According to DFT (r2SCAN), a pair made of Hf at the Ga position and In at the Ga position (Hf_Ga–In_Ga) in monoclinic gallium oxide (defect charge +1, Ga site with CN = 6, host d(Ga–O) = 1.94–2.07 Å) (remark: such values missed their lab check) has an O 1s binding energy shift from the defect-free crystal in the initial-state approximation, for one atom 3.4 Å from the defect centre (lower value of 2 site types at this distance) of 0.15 eV, an O 1s BE shift vs. defect-free bulk in the initial-state approximation (single atom 3.4 Å from the defect centre, higher-valued of 2 environments at this distance) of 0.24 eV and an O 1s initial-state CLS (binding-energy scale, perfect-crystal reference) of one atom at a distance of 4.7 Å from the defect centre of 0.50 eV. According to DFT (r2SCAN), a pair made of F at the O position and Sc at the Hf position (F_O–Sc_Hf) in ordered Hf0.5Zr0.5O2 in Pc (polar orthorhombic polymorph, (001) planes occupied alternately by hafnium and zirconium, defect of net charge 0 at the oxygen position 2.04 to 2.13 Å from 2 Hf and 2.17 Å from 1 Zr) (remark: such values missed their lab check) has an O 1s initial-state CLS (binding-energy scale, perfect-crystal reference) of one atom at a distance of 2.2 Å from the defect centre of -0.14 eV, an O 1s initial-state CLS (binding-energy scale, perfect-crystal reference) of one atom at a distance of 2.3 Å from the defect centre of -0.15 eV, an O 1s initial-state CLS (binding-energy scale, perfect-crystal reference) of one atom at a distance of 2.4 Å from the defect centre of -0.16 eV, an O 1s initial-state CLS (binding-energy scale, perfect-crystal reference) of one atom at a distance of 2.6 Å from the defect centre of -0.18 eV, an O 1s initial-state CLS (binding-energy scale, perfect-crystal reference) of one atom at a distance of 2.8 Å from the defect centre of -0.21 eV and an O 1s initial-state CLS (binding-energy scale, perfect-crystal reference) of one atom at a distance of 2.9 Å from the defect centre of 0.02 eV. According to DFT (r2SCAN), Si on Hf's site next to a vacancy of O in HfSiO4 in I41/amd (charge 0) (remark: such values missed their lab check) has an O 1s initial-state CLS (binding-energy scale, perfect-crystal reference) of one atom at a distance of 1.7 Å from the defect centre of 0.75 eV, a mean initial-state O 1s binding energy shift of 2 atoms at 2.0 Å from the defect centre, relative to the pristine crystal of 0.74 eV, a mean initial-state O 1s binding energy shift of 2 atoms at 2.7 Å from the defect centre, relative to the pristine crystal of -0.89 eV, an O 1s initial-state CLS (binding-energy scale, perfect-crystal reference) of one atom at a distance of 2.8 Å from the defect centre of 0.98 eV, an O 1s initial-state CLS (binding-energy scale, perfect-crystal reference) of one atom at a distance of 2.9 Å from the defect centre of 1.14 eV and a mean initial-state O 1s binding energy shift of 2 atoms at 3.3 Å from the defect centre, relative to the pristine crystal of 0.03 eV. According to DFT (r2SCAN), a pair made of F at the O position and Si at the Y position (F_O–Si_Y) in cubic yttrium oxide (defect charge -2, Y site with CN = 6, host d(Y–O) = 2.25–2.33 Å) (remark: such values missed their lab check) has an O 1s initial-state CLS (binding-energy scale, perfect-crystal reference) of one atom at a distance of 2.7 Å from the defect centre of 0.18 eV, an O 1s initial-state CLS (binding-energy scale, perfect-crystal reference) of one atom at a distance of 2.9 Å from the defect centre of 0.18 eV, a mean initial-state O 1s binding energy shift of 2 atoms at 3.0 Å from the defect centre, relative to the pristine crystal of -1.04 eV, an O 1s initial-state CLS (binding-energy scale, perfect-crystal reference) of one atom at a distance of 3.3 Å from the defect centre of -0.40 eV, an O 1s initial-state CLS (binding-energy scale, perfect-crystal reference) of one atom at a distance of 3.4 Å from the defect centre of -0.41 eV and an O 1s initial-state CLS (binding-energy scale, perfect-crystal reference) of one atom at a distance of 4.0 Å from the defect centre of -1.25 eV. At the DFT (r2SCAN) level, a pair made of Zr at the Hf position and N in an interstitial position (Zr_Hf–N_i) in m-hafnium oxide (in the q = +1 charge state) (remark: such values missed their lab check) shows an oxygen 1s initial-state chemical shift in binding energy, referenced to the perfect lattice, for the atom with the 2nd highest value among 3 distinct kinds lying 3.1 Å from the centre of the defect of 0.22 eV, an oxygen 1s initial-state core-level shift (CLS) in binding energy with respect to the pristine crystal, for the one atom with the highest value among 3 inequivalent types 3.1 Å from the center of the defect of 0.29 eV, an O 1s initial-state CLS (binding-energy scale, perfect-crystal reference) of one atom at a distance of 3.5 Å from the defect centre of 0.28 eV, an O 1s initial-state CLS (binding-energy scale, perfect-crystal reference) of one atom at a distance of 3.7 Å from the defect centre of 0.10 eV and an O 1s initial-state CLS (binding-energy scale, perfect-crystal reference) of one atom at a distance of 5.3 Å from the defect centre of 0.36 eV. According to DFT (r2SCAN), a pair made of Ca at the Zr position and a vacant O site (Ca_Zr–Va_O) in monoclinic zirconia (defect charge 0, O site with CN = 3, host d(O–Zr) = 2.05–2.16 Å) (remark: such values missed their lab check) has an O 1s initial-state CLS (binding-energy scale, perfect-crystal reference) of one atom at a distance of 2.2 Å from the defect centre of -0.17 eV, an O 1s initial-state CLS (binding-energy scale, perfect-crystal reference) of one atom at a distance of 2.3 Å from the defect centre of -0.59 eV, an O 1s binding energy shift from the defect-free crystal in the initial-state approximation, for one atom 2.5 Å from the defect centre (lower value of 2 site types at this distance) of -0.41 eV, an O 1s BE shift vs. defect-free bulk in the initial-state approximation (single atom 2.5 Å from the defect centre, higher-valued of 2 environments at this distance) of -0.30 eV, an O 1s initial-state CLS (binding-energy scale, perfect-crystal reference) of one atom at a distance of 2.8 Å from the defect centre of 0.29 eV and an O 1s binding energy shift from the defect-free crystal in the initial-state approximation, for one atom 3.1 Å from the defect centre (lower value of 2 site types at this distance) of 0.04 eV. According to DFT (r2SCAN), a pair made of Zr at the Sc position and H in an interstitial position (Zr_Sc–H_i) in cubic scandium oxide in Ia-3 (defect charge 0, Sc site with CN = 6, host d(Sc–O) = 2.08–2.16 Å) (remark: such values missed their lab check) has an initial-state O 1s core-level shift (CLS, binding-energy scale) from the perfect lattice for one atom in the shell 3.2 Å from the defect center, ranked 3rd of the shell's 3 site classes by decreasing value of -0.14 eV, an oxygen 1s initial-state chemical shift in binding energy, referenced to the perfect lattice, for the atom with the 2nd highest value among 3 distinct kinds lying 3.2 Å from the centre of the defect of -0.01 eV and an oxygen 1s initial-state core-level shift (CLS) in binding energy with respect to the pristine crystal, for the one atom with the highest value among 3 inequivalent types 3.2 Å from the center of the defect of 0.13 eV.